InAl2N3 (P-3m1), at 6 GPa by ωB97X → computed smallest direct gap 9.370 eV
molybdenum dinitride (MoN₂) (P6̄m2, no. 187) by TPSS → computed smallest direct gap 1.237 eV
Na2ScInI6 (R3) by DFT-PBEsol → computed smallest direct gap 1.720 eV
NiO₂F₂ (P1̄, no. 2), with the lattice vectors of PdO₂F₂ by rVV10 → computed smallest direct gap 0.516 eV
LiNa₂SbS₄ (P4̄2m, no. 111) by hybrid DFT (HSE06) → computed smallest direct gap 4.118 eV
In2AlN3 (P-3m1), -2.4% biaxial strain in the (0001) plane by DFT-PBEsol → computed smallest direct gap 1.301 eV
potassium sodium telluride (KNa₃Te₂) (P4̄m2, no. 115) by DSH → computed smallest direct gap 3.597 eV
In4S4TeSe (Imm2), +1.5% shear strain between [010] and [001] by TPSSh → computed smallest direct gap 2.383 eV